| formula | space group | theory | result |
|---|---|---|---|
| FeGaO6Pt | P-31c | r2SCAN+U | second-order elastic constant C11 338 GPa; second-order elastic constant C12 147 GPa; second-order elastic constant C13 129 GPa; second-order elastic constant C33 216 GPa; second-order elastic constant C44 83.9 GPa; second-order elastic constant C15 -14.7 GPa |
| EuIO9V2 | Pbcm | r2SCAN meta-GGA | d_NN(V–O) 1.64 Å; d_NN(I–O) 1.79 Å; d_NN(Eu–O) 2.35 Å |
| AcB2K3O6 | P-3m1 | r2SCAN meta-GGA | electric field gradient V_zz at Ac -24.4 ×10²¹ V/m²; EFG asymmetry parameter η at the Ac site 0.00; electric field gradient V_zz at B 2.68 ×10²¹ V/m²; EFG asymmetry parameter η at the B site 0.00; magnitude of the B quadrupole coupling constant 2.63 MHz; highest B NQR frequency 1.32 MHz |
| C12H12Br2N8 | C2/c | r2SCAN+rVV10 | d_NN(C–H) 1.08 Å; shortest N–N distance 1.31 Å; d_NN(C–N) 1.33 Å; shortest C–C distance 1.39 Å; d_NN(C–Br) 1.97 Å |
| Ca2SnBiN | P4/mmm | r2SCAN meta-GGA | absorption cross section per particle volume (C_abs/V) for a small sphere immersed in water, 400 to 700 nm 21 μm²/μm³; absorption cross section per particle volume (C_abs/V) for a small sphere immersed in water, 700 to 1350 nm 5.9 μm²/μm³ |
| BaMgMnTe3 | Cmcm | r2SCAN+rVV10 | hole effective mass along the c axis 0.93 m₀; b-axis hole mass m_h,b 1.4 m₀; hole effective mass along [100] 1.9 m₀ |
| Rb2NpBr4F2 | C2/m | r2SCAN+rVV10 | magnetization M 0.0 Bohr magnetons per atom |
| Na2O6RhTe | R3 | r2SCAN shifted to the HSE06 gap | refractive index n (λ → ∞) 2.08; electronic contribution to the dielectric constant 4.34; refractive index at 589 nm 2.59; zero-frequency electronic birefringence Δn(0) 0.253; birefringence (λ = 589 nm) 0.716; energy at which direct absorption first reaches 1 per micrometre 2.07 eV |